Calculated properties

crystal  symmetry  functional  remark  result
D03 TbMg₃  -  DFT (r2SCAN)  metallic, and in good metals electrons carry most of the heat  bulk over shear modulus 1.43; longitudinal sound speed 4.58 km/s; transverse sound speed 2.75 km/s; mean sound speed 3.05 km/s; Debye temperature 313 K; minimum lattice thermal conductivity 0.67 W/(m K)
tetragonal Au6 Cu2 Zn1  P4₂/mnm, No. 136  DFT (r2SCAN)  -  plasma frequency 7.11 eV; rms Fermi velocity 10.4 ×10⁵ m/s; resistivity times mean free path 10.6 ×10⁻¹⁶ Ω m²; lowest plasma frequency 6.80 eV; highest plasma frequency 7.68 eV; resistivity times mean free path along best axis 9.33 ×10⁻¹⁶ Ω m²